Calculated properties

Calculations on MgAg2GeO4 in I-4 with MACE-MPA-0 (machine-learned potential) (remark: without LO-TO splitting) yield a highest Γ-point phonon frequency of 696 cm^-1. With r²SCAN, we obtain for the (100) surface plane of ZnIn2SnSb4 in #121 (9.6 Å film) an EA of 4.5 eV. With r2SCAN+SOC, we obtain for the (010) surface plane of CsZnAs in #12 (10.4 Å film) an EA of 2.0 eV. Calculations on MnPt3Sb8 in #148 with GGA-PBEsol (remark: not the ground state) yield a lattice parameter a of 9.143 Å, a c of 11.13 Å, a ρ_calc of 9.983 g/cm3, a mean nearest-neighbor separation of 2.656 Å and a minimum nearest-neighbour distance of 2.641 Å. With M08-SO, we obtain for BaCa4Se5 in C2/m a theoretical VBM–CBM gap of 4.7 eV. Calculations on a P-on-Te substitution (PTe) (next to 3 Pd) in HfPdTe4 in #164 (1 in 16) with r2SCAN+SOC yield a D(E) averaged from about 0.4 eV below to about 0.4 eV above EF of 0.312 states/eV per atom. With LDA, we obtain for a N-on-O substitution (NO) (2-fold site) in SrBi2TiO6 in #146 (16.7% N) a theoretical largest Eg near the Fermi energy of 1.816 eV and a theoretical HOMO-LUMO energy gap ΔEHL of 0.000 eV. Calculations on the (11-20) surface plane of BeZn4S5 in #160 (7.4 Å film) with GAM yield an EA of 3.2 eV. With r²SCAN, we obtain for Nb substituting for Ta (next to 3 Ge, 5 Si, 2 Ta and 2 Ti) in Ta2Ti6Si5Ge3 in Pm (1 in 4) an energy of substitution of -0.3 eV. With r2SCAN+rVV10, we obtain for a neutral Li antisite on the Fe site (LiFe) in elpasolite-type K2LiFeF6 (40-atom cell, from the pure elements) a formation enthalpy of 4.5 eV. Calculations on Mg2AuAg in #123 with r²SCAN yield a D(E) averaged from about 0.4 eV below to about 0.4 eV above EF of 0.271 states/eV per atom. With HISS, we obtain for the (10-10) surface plane of CoAl6Ge2 in #189 (5.7 Å film) a work function of 4.4 eV. With LDA (VWN), we obtain for In substituting for Sn in Ti2NbSn in Fm-3m (1 in 8) a D(E) averaged from about 0.4 eV below to about 0.4 eV above EF of 0.821 states/eV per atom. Calculations on the (100) surface of CuIn2PSe2 in I-4m2 (6.2 Å film) with LDA yield a work function of 4.8 eV. Calculations on a neutral Si vacancy defect (VSi) (site 6 of 6) in ordered Sn0.25Si0.75 in #156 (32-atom cell) with SG4 yield a D(E) averaged from about 0.4 eV below to about 0.4 eV above EF of 0.197 states/eV per atom. With LDA, we obtain for TaIr3Al2 in #123 a D(E) averaged from about 0.4 eV below to about 0.4 eV above EF of 0.302 states/eV per atom. With DD-r2SCANH, we obtain for MgZn7S4Se4 in P3m1 a theoretical largest Eg near the Fermi energy of 3.233 eV and a theoretical HOMO-LUMO energy gap ΔEHL of 3.233 eV. Calculations on InGaNAs in #26 with GGA-PBEsol yield a V/N of 19 A^3/atom. Calculations on Mn6CoPt in #123 with GGA-PBEsol (remark: doubtful) yield a lattice parameter a of 3.578 Å and a c of 7.089 Å. Calculations on a neutral O interstitial defect (O_i) in Ta3Bi2S6 in #193 (44-atom cell, from the pure elements) with r²SCAN (remark: doubtful) yield a formation enthalpy of -1.3 eV. With GGA-PBEsol, we obtain for the (11-20) surface plane of BeZnTe2 in #156 (8.2 Å film) an EA of 3.3 eV. Calculations on a sheet of ZnMoF6 in C2/m (1 layer) with HSE06 yield a net magnetic moment μ of 0.2 μB/atom. With HSE06, we obtain for Mo4S2Se3Te3 in P1 a theoretical largest Eg near the Fermi energy of 1.198 eV and a theoretical HOMO-LUMO energy gap ΔEHL of 1.198 eV. Calculations on a Se-on-O substitution (Se_O) (site 6 of 8) in V3GaO8 in #1 (1 in 24) with rMS-RPBEl (remark: doubtful: it includes the strain energy of another functional's geometry) yield an energy of substitution of 4.5 eV. With mBEEF, we obtain for a S-on-Se substitution (SSe) (site 1 of 3) in a sheet of ordered WSe1.5Te0.5 (8.33% S) (remark: doubtful) a valence band maximum below the vacuum level of 5.4 eV. With HSE06, we obtain for a vanadium-on-Ta substitution in thoreaulite (Ta2SnO6) (12.5% V) a theoretical largest Eg near the Fermi energy of 2.066 eV and a theoretical HOMO-LUMO energy gap ΔEHL of 2.066 eV. With r2SCAN+rVV10, we obtain for ordered WSe0.5Te1.5 in #6 (remark: doubtful: it includes the strain energy of another functional's geometry) a ΔEf of -0.2 eV per atom. Calculations on HgZnSSe in #6 with HSE06 yield a minimum nearest-neighbour distance of 2.356 Å. With AM05, we obtain for a neutral P antisite on the Hg site (PHg) in AgHgPS4 in #7 (28-atom cell, from the pure elements) (remark: doubtful: it includes the strain energy of another functional's geometry) a formation enthalpy of 1.9 eV. Calculations on an Al-on-Co substitution (AlCo) in TiCoNi2 in #123 (1 in 8) with GGA-PBEsol yield a D(E) averaged from about 0.4 eV below to about 0.4 eV above EF of 0.733 states/eV per atom, a spin polarisation near the Fermi level of -12.22 %, a total spin magnetic moment of the cell of 1.485 μ_B and a largest atomic spin magnetic moment of 0.294 μ_B. With GGA-PBEsol, we obtain for Li2InSbSe4 in #119 a D(E) averaged from about 0.2 eV below to about 0.2 eV above EF of 0.124 states/eV per atom. With MACE-MPA-0 (machine-learned potential), we obtain for Al2SiSe in #122 a c44 of 31.52 GPa, a largest normal-mode wavenumber at the simulation cell's Brillouin-zone center of 412.0 cm^-1, a Voigt-Reuss-Hill Poisson ratio ν_VRH of 0.344, a speed of sound (longitudinal, polycrystalline) of 6.097 km s⁻¹, a polycrystalline shear wave velocity of 2.970 km s⁻¹ and a Debye temperature from elastic constants of 347.0 K.